First-principles data

Task: estimate the HISS result for Al-site Mg near the a-Al2O3/a-InGaZnO4 interface (0.5 Å into the amorphous Al2O3 from interface 2, at a site bonded to 4 O, Fermi level at the VBM of amorphous InGaZnO4, against hcp Mg and fcc Al) (remark: one site in one model; not converged with the cell's size; a hybrid's energy for a metal is a doubtful reference; not checked against measurements).
Answer: formation energy (charge 0) 3.89 eV

Task: estimate the HSE result for V_Al near the interfaces of SiO2 on polar-terminated Al0.25Ga0.75N (5.8 Å into the Al0.25Ga0.75N from interface 1, the metal face, (0001), of Al0.25Ga0.75N against SiO2, at a site bonded to 4 N, Fermi level at the VBM of Al0.25Ga0.75N, against fcc Al) (remark: one site in one model; a broken-symmetry spin state; a hybrid's energy for a metal is a doubtful reference; not checked against measurements).
Answer: formation energy (charge +1) 8.79 eV

Q: What does HSE06 (relaxed in HSE06) give for a single H₂O (molecular or dissociated into 2 OH) in a-InGaO (In:Ga = 1:5) (averaged over sites on void surfaces, E_F at the CBM, vs H₂O(g)) (remark: a learned potential made the glass; not checked against measurements, and a related check on crystals missed; without dispersion)?
A: The formation energy (charge 0, as two hydroxyls) is -0.69 eV and the formation energy (charge 0, as a whole molecule) is -0.31 eV.

Task: estimate the HISS result for an O vacancy near the interface of a nitrogen-treated SiO2 layer on Si(001) (depth 4.0 Å from interface 1 into amorphous SiO2, site bonded to 2 Si, E_F at VBM(Si), relative to gas-phase O2 molecules) (remark: one site in one model; not checked against measurements).
Answer: formation energy (charge +2) 7.15 eV, formation energy (charge +1) 7.51 eV and formation energy (charge 0) 5.95 eV